When PbCrO₄ (lead(II) chromate) (P2₁/c) (light: 405, lifetime: 1, gap: HSE06, bands: semilocal) is calculated with AMSET (on r2SCAN's bands), the electron mobility (μ_e) of the cell's absorber is 5.7 cm² V⁻¹ s⁻¹ and the hole mobility (μ_h) of the cell's absorber is 5.0 cm² V⁻¹ s⁻¹. We ran AMSET (on r2SCAN's bands) on ordered Mg₀.₅Zn₀.₅GeAs₁.₅P₀.₅ (P1) (light: sun, lifetime: 1, gap: HSE06, bands: semilocal) and found that its electron mobility (μ_e) of the cell's absorber is 1316.0 cm² V⁻¹ s⁻¹ and its hole mobility (μ_h) of the cell's absorber is 392.4 cm² V⁻¹ s⁻¹. We ran AMSET (on r2SCAN's bands) on ZnGaAlAs2Se (P3m1) and found that its electron mobility (μ_e) of the cell's absorber is 1542.2 cm² V⁻¹ s⁻¹ and its hole mobility (μ_h) of the cell's absorber is 197.2 cm² V⁻¹ s⁻¹. When LiInTe₂ (lithium indium ditelluride) (P-4m2) is calculated with AMSET (on r2SCAN's bands), the electron mobility (μ_e) of the cell's absorber is 198.4 cm² V⁻¹ s⁻¹ and the hole mobility (μ_h) of the cell's absorber is 38.6 cm² V⁻¹ s⁻¹. When InSc₂Ba₃NaAs₂O₅ (I-4m2) (light: sun, lifetime: 1, gap: HSE06, bands: semilocal) is calculated with AMSET (on r2SCAN's bands), the electron mobility (μ_e) of the cell's absorber is 51.0 cm² V⁻¹ s⁻¹ and the hole mobility (μ_h) of the cell's absorber is 12.9 cm² V⁻¹ s⁻¹. We ran AMSET (on r2SCAN's bands) on Zn₂MgSe₃ (Imm2) (light: 450, lifetime: 1, gap: HSE06, bands: semilocal, shift: -0.1) (remark: with an input set by hand) and found that its electron mobility (μ_e) of the cell's absorber is 296.2 cm² V⁻¹ s⁻¹ and its hole mobility (μ_h) of the cell's absorber is 31.1 cm² V⁻¹ s⁻¹. When CdAlSbTe (R3m) (light: sun, lifetime: 1, gap: HSE06, bands: semilocal) is calculated with AMSET (on r2SCAN's bands), the electron mobility (μ_e) of the cell's absorber is 1166.5 cm² V⁻¹ s⁻¹ and the hole mobility (μ_h) of the cell's absorber is 158.9 cm² V⁻¹ s⁻¹. We ran AMSET (on r2SCAN's bands) on Zn2GeSe4 (I-4) (light: 520, lifetime: 1, gap: HSE06, bands: semilocal) and found that its electron mobility (μ_e) of the cell's absorber is 312.7 cm² V⁻¹ s⁻¹ and its hole mobility (μ_h) of the cell's absorber is 41.8 cm² V⁻¹ s⁻¹. We ran AMSET (on r2SCAN's bands) on CuZnSiPSe2 (I-42d) (light: 638, lifetime: 1, gap: HSE06, bands: semilocal) and found that its electron mobility (μ_e) of the cell's absorber is 611.6 cm² V⁻¹ s⁻¹ and its hole mobility (μ_h) of the cell's absorber is 84.7 cm² V⁻¹ s⁻¹. We ran AMSET (on r2SCAN's bands) on AgMg2InTe4 (I-4) (light: sun, lifetime: 1, gap: HSE06, bands: semilocal) and found that its electron mobility (μ_e) of the cell's absorber is 281.5 cm² V⁻¹ s⁻¹ and its hole mobility (μ_h) of the cell's absorber is 41.2 cm² V⁻¹ s⁻¹. We ran AMSET (on r2SCAN's bands) on chalcopyrite LISe (light: 450, lifetime: 1, gap: HSE06, bands: semilocal) and found that its electron mobility (μ_e) of the cell's absorber is 115.8 cm² V⁻¹ s⁻¹ and its hole mobility (μ_h) of the cell's absorber is 16.5 cm² V⁻¹ s⁻¹. When HgCd4Te5 (R3m) is calculated with AMSET (on r2SCAN's bands), the electron mobility (μ_e) of the cell's absorber is 1163.9 cm² V⁻¹ s⁻¹ and the hole mobility (μ_h) of the cell's absorber is 69.5 cm² V⁻¹ s⁻¹. We ran AMSET (on r2SCAN's bands) on TaOI₂Cl (C2/m) (light: lamp, lifetime: 1, gap: HSE06, bands: semilocal) and found that its electron mobility (μ_e) of the cell's absorber is 1.5 cm² V⁻¹ s⁻¹ and its hole mobility (μ_h) of the cell's absorber is 3.4 cm² V⁻¹ s⁻¹. When Al₂GaLiAs₂Se₂ (Pmc2₁) is calculated with AMSET (on r2SCAN's bands), the electron mobility (μ_e) of the cell's absorber is 380.9 cm² V⁻¹ s⁻¹ and the hole mobility (μ_h) of the cell's absorber is 105.5 cm² V⁻¹ s⁻¹. We ran AMSET (on r2SCAN's bands) on ordered In₀.₂₅Ga₀.₇₅N (P6₃mc) and found that its electron mobility (μ_e) of the cell's absorber is 1864.4 cm² V⁻¹ s⁻¹ and its hole mobility (μ_h) of the cell's absorber is 62.8 cm² V⁻¹ s⁻¹. We ran AMSET (on r2SCAN's bands) on Zn8Se7S (C2) and found that its electron mobility (μ_e) of the cell's absorber is 441.4 cm² V⁻¹ s⁻¹ and its hole mobility (μ_h) of the cell's absorber is 41.0 cm² V⁻¹ s⁻¹.